With PBE0-D3(BJ)//ωB97X-D3(BJ), we obtain for the TiI4·(CH3)3CNH2 adduct preceding gas-phase protolysis to Ti((CH3)3CNH)I3 and HI (in the singlet electronic state) (remark: not checked against measurements) a H_rel (298 K, separated reactants as zero) of -59.0 kJ/mol.
Calculations on a V_O complex with 2 N replacing 2 neighboring O, near the a-SiO2/a-InGaZnO4 interface (d_int = 1.2 Å (in a-InGaZnO4, from interface #2)) with hybrid DFT (HSE06) (remark: one site in one model; shallow levels aren't counted) yield a stable defect charge at E_F − E_V = 0, with E_V that of a-InGaZnO4 of 1 e and a stable charge state with the Fermi level at the conduction band minimum of a-InGaZnO4 of 0.00 e.
With r2SCAN+rVV10, we obtain for Bi substitutional at the Sn site of freestanding single-layer 1T-SnSe2 (remark: a lower bound, as the guest's own compounds aren't counted; not checked against measurements) a zero-charge defect formation energy, tin-rich growth conditions, solid Bi as reference phase of 1.10 eV and a zero-charge defect formation energy, selenium-rich growth conditions, solid Bi as reference phase of -0.01 eV.
Calculations on gaseous SiH3(OPh) (name: (phenoxy)silane) with PBE0-D3(BJ)//ωB97X-D3(BJ) (remark: not checked against measurements; the ion is at best metastable) yield an AEA of -0.55 eV and a VDE (anion) of 1.44 eV.